{"compound": "wurtzite ZnO", "space_group": "P63mc", "system": "C on O's site, charge 0, spin 1, about C1 symmetry, nucleus: Zn with 3 O at 1.96 to 2.00 Å and 1 C at 2.01 Å, 2.01 Å from the atom with the most spin", "method": "DD-PBE0 on HSE06 geometries", "quadrupole coupling eQVzz/h of ⁶⁷Zn [MHz]": 5.96, "net spin on the atom (in its Voronoi cell) [electrons]": 0.084}